Calculated properties

[r²SCAN molecular dynamics] fluorinated monoclinic HfO2(-111), with 18.3 F per nm², recoil ejection of HfF from the surface, kick along the outward normal to the group HfF as a whole with ligands that it shared with its neighbours, which has 3 Hf-O, 3 Hf-F and 1 F-Hf bonds to the surface and whose Hf lies 2.23 Å below the highest atom, 1.31 nm² cell at 0 K, one trajectory after a recoil of 22.28 eV: PE gain (t = 12.83 fs) = 2.16 eV, PE gain (t = 23.14 fs) = 3.65 eV, PE gain (t = 36.39 fs) = 4.34 eV, PE gain (t = 50.23 fs) = 5.90 eV, PE gain (t = 65.19 fs) = 8.19 eV, PE gain (t = 82.41 fs) = 9.83 eV
[LAK] Y replacing Hf in a stack of amorphous HfO2 and amorphous SiO2 between TiN(001) electrodes, O excess 1.7 nm⁻², 2.6 Å from the electrode's outer plane at interface 1 (with the amorphous HfO2), at a site bonded to 1 N + 6 O, 8.6×10¹³ per cm² (remark: one site in one model): electron transfer to the electrode from the defect (QTAIM/Bader), number of electrons = -0.51, Bader partial charge of Y = 2.21 e
[r²SCAN+rVV10 + harmonic transition-state theory on rescaled r²SCAN geometries and vibrations] molybdenum mononitride in Pnma, No. 62, He interstitial migration, along [010], the fastest diffusion direction (remark: not checked against measurements; most of the impurity would be trapped at vacancies, so a measured diffusivity would be lower): log₁₀ D (D in m²/s) at 100 °C = -20.6, log₁₀ D (D in m²/s) at 400 °C = -14.3, log₁₀ D (D in m²/s) at 800 °C = -11.4, activation energy for diffusion from the Arrhenius slope at 400 °C = 1.05 eV, log₁₀[D₀/(m² s⁻¹)] at 400 °C = -6.4
[RPBE on r²SCAN geometries] trinickel silicide in Pm-3m, No. 221, copper impurity atoms dissolved, chemical-potential range limited by precipitation of the pure elements or by vacancies forming spontaneously, without other compounds as competing phases (remark: not checked against measurements): Q_int (equilibrium, Ni-rich, from the most stable site) = 3.46 eV, Q_int (equilibrium, Si-rich, from the most stable site) = 4.02 eV
[DFT (r2SCAN)] TiN in Fm-3m, ordered alloy with Mo on 1 of 8 Ti sites, neutral Ti7MoN8 cell of symmetry Fm-3m, in tension along [100], other stresses relaxed: d_min(Ti–N) at peak stress (neighbor pairs of the unstrained lattice) = 2.03 Å, longest Ti-N distance at maximum stress among pairs that are neighbours in the undeformed lattice = 2.44 Å, d_min(Mo–N) at peak stress (neighbor pairs of the unstrained lattice) = 2.12 Å, longest Mo-N distance at maximum stress among pairs that are neighbours in the undeformed lattice = 2.46 Å
[DFT (r2SCAN)] indium phosphide in F-43m, No. 216, substitutional As on the In site at the In-core 90° Shockley partial, Burgers vector 1/6⟨112⟩, line along ⟨110⟩, glide plane (111), core structure: glide set, with the double-period reconstruction, one defect per 16.7 Å of line (remark: this method missed its lab check in Si; includes the potential of a charged line, which depends on the cell): dislocation binding energy (positive = attractive), E_F at 64% of the gap above the VBM, charge +2 at the core and +1 in the bulk = 1.80 eV, defect–dislocation binding energy for q = +2, positive for attraction = 2.14 eV, defect–dislocation binding energy for q = +1, positive for attraction = 1.58 eV
[DFT (r2SCAN)] orthorhombic tantalum(V) nitride, vanadium dopant on a Ta site, 8f position, CN = 6 (N), average neighbour distance 2.09 Å: shortest V–N bond length, q = +4 = 1.79 Å, V dopant offset from the lattice site at q = +4 = 0.33 Å, shortest V–N bond length, q = -1 = 1.86 Å, V dopant offset from the lattice site at q = -1 = 0.13 Å, shortest V–N bond length, q = -2 = 1.99 Å, V dopant offset from the lattice site at q = -2 = 0.09 Å
[RPBE//rev-vdW-DF2] the reaction CCO* → CO* + C* on Rh(100) (remark: not checked against measurements): energy of reaction with all species adsorbed separately = -0.99 eV